Calculated properties

Crystal	Symmetry	Functional	Result
RhSbTb	Pnma, orthorhombic	DFT (r2SCAN)	unscreened free-electron (Drude) plasma energy 3.69 eV; lowest unscreened intraband plasma energy over electric-field directions 3.18 eV; position of the lowest plasmon resonance 16.38 eV; total solar absorptance of an opaque surface 54 %; luminous transmittance of a 10 nm thick film 34 %; hyperbolic bandwidth 0.00 eV
Sc2Ni3Ge	P63/mmc	DFT (r2SCAN)	unscreened free-electron (Drude) plasma energy 3.03 eV; lowest unscreened intraband plasma energy over electric-field directions 2.33 eV; position of the lowest plasmon resonance 15.86 eV; LSPR quality factor −ε′/ε″ (λ = 633 nm) 0.05; total solar absorptance of an opaque surface 41 %; luminous transmittance of a 10 nm thick film 22 %
AlGa2Mg	Pnma, orthorhombic	DFT (r2SCAN)	unscreened free-electron (Drude) plasma energy 5.37 eV; lowest unscreened intraband plasma energy over electric-field directions 3.59 eV; position of the lowest plasmon resonance 14.07 eV; LSPR quality factor −ε′/ε″ (λ = 633 nm) 0.65; total solar absorptance of an opaque surface 22 %; luminous transmittance of a 10 nm thick film 8 %
Al3La2MgNi2	Cm, monoclinic	DFT (r2SCAN)	unscreened free-electron (Drude) plasma energy 3.34 eV; lowest unscreened intraband plasma energy over electric-field directions 2.56 eV; position of the lowest plasmon resonance 13.10 eV; LSPR quality factor −ε′/ε″ (λ = 633 nm) 0.04; total solar absorptance of an opaque surface 41 %; luminous transmittance of a 10 nm thick film 23 %
Ag2La4N	I4/mmm, tetragonal	DFT (r2SCAN)	unscreened free-electron (Drude) plasma energy 2.97 eV; lowest unscreened intraband plasma energy over electric-field directions 1.98 eV; position of the lowest plasmon resonance 10.69 eV; LSPR quality factor −ε′/ε″ (λ = 633 nm) 0.29; total solar absorptance of an opaque surface 46 %; luminous transmittance of a 10 nm thick film 36 %
GaMgSn2Sr	I-4m2, tetragonal	DFT (r2SCAN)	unscreened free-electron (Drude) plasma energy 4.47 eV; lowest unscreened intraband plasma energy over electric-field directions 3.61 eV; position of the lowest plasmon resonance 12.11 eV; total solar absorptance of an opaque surface 44 %; luminous transmittance of a 10 nm thick film 20 %; hyperbolic bandwidth 0.00 eV
Mg2NRh6	Fm-3m, cubic	DFT (r2SCAN)	unscreened free-electron (Drude) plasma energy 4.75 eV; position of the lowest plasmon resonance 10.10 eV; LSPR quality factor −ε′/ε″ (λ = 633 nm) 1.1; total solar absorptance of an opaque surface 33 %; luminous transmittance of a 10 nm thick film 30 %; mean interband ε″ (800–2500 nm) 53
Ag2MgZn2	P4/mbm, tetragonal	DFT (r2SCAN)	unscreened free-electron (Drude) plasma energy 5.87 eV; lowest unscreened intraband plasma energy over electric-field directions 5.71 eV; position of the lowest plasmon resonance 10.77 eV; LSPR quality factor −ε′/ε″ (λ = 633 nm) 0.51; total solar absorptance of an opaque surface 26 %; luminous transmittance of a 10 nm thick film 14 %
La2MgAu4Ga3	P-4m2	DFT (r2SCAN)	unscreened free-electron (Drude) plasma energy 4.18 eV; lowest unscreened intraband plasma energy over electric-field directions 3.26 eV; position of the lowest plasmon resonance 11.28 eV; LSPR quality factor −ε′/ε″ (λ = 633 nm) 0.28; total solar absorptance of an opaque surface 38 %; luminous transmittance of a 10 nm thick film 32 %
Au3Mg4Pt2	C2/m, monoclinic	DFT (r2SCAN)	unscreened free-electron (Drude) plasma energy 6.31 eV; lowest unscreened intraband plasma energy over electric-field directions 6.05 eV; LSPR quality factor −ε′/ε″ (λ = 633 nm) 1.0; total solar absorptance of an opaque surface 28 %; luminous transmittance of a 10 nm thick film 32 %; hyperbolic bandwidth 0.00 eV
Cu2LiP2Tb	P-3m1, trigonal	DFT (r2SCAN)	unscreened free-electron (Drude) plasma energy 1.99 eV; lowest unscreened intraband plasma energy over electric-field directions 1.90 eV; position of the lowest plasmon resonance 16.88 eV; total solar absorptance of an opaque surface 56 %; luminous transmittance of a 10 nm thick film 31 %; hyperbolic bandwidth 0.00 eV
AlSnZr4	I422, tetragonal	DFT (r2SCAN)	unscreened free-electron (Drude) plasma energy 3.05 eV; lowest unscreened intraband plasma energy over electric-field directions 2.92 eV; position of the lowest plasmon resonance 16.09 eV; total solar absorptance of an opaque surface 45 %; luminous transmittance of a 10 nm thick film 24 %; hyperbolic bandwidth 0.00 eV
AlAu4Mg5	P4/mmm, tetragonal	DFT (r2SCAN)	unscreened free-electron (Drude) plasma energy 7.82 eV; lowest unscreened intraband plasma energy over electric-field directions 7.40 eV; position of the lowest plasmon resonance 8.98 eV; LSPR quality factor −ε′/ε″ (λ = 633 nm) 2.3; total solar absorptance of an opaque surface 14 %; luminous transmittance of a 10 nm thick film 23 %
Li2AuGe	F-43m	DFT (r2SCAN)	unscreened free-electron (Drude) plasma energy 6.84 eV; position of the lowest plasmon resonance 2.39 eV; transparency window width above the plasmon energy 0.00 eV; LSPR quality factor −ε′/ε″ (λ = 633 nm) 2.7; total solar absorptance of an opaque surface 31 %; luminous transmittance of a 10 nm thick film 78 %
Ga4Ir2RhSr	R-3m, rhombohedral	DFT (r2SCAN)	unscreened free-electron (Drude) plasma energy 3.64 eV; lowest unscreened intraband plasma energy over electric-field directions 1.91 eV; position of the lowest plasmon resonance 16.23 eV; total solar absorptance of an opaque surface 46 %; luminous transmittance of a 10 nm thick film 26 %; hyperbolic bandwidth 0.00 eV
Ta3Ir	Pm-3n	DFT (r2SCAN)	unscreened free-electron (Drude) plasma energy 3.81 eV; position of the lowest plasmon resonance 23.36 eV; total solar absorptance of an opaque surface 37 %; luminous transmittance of a 10 nm thick film 11 %; mean interband ε″ (800–2500 nm) 54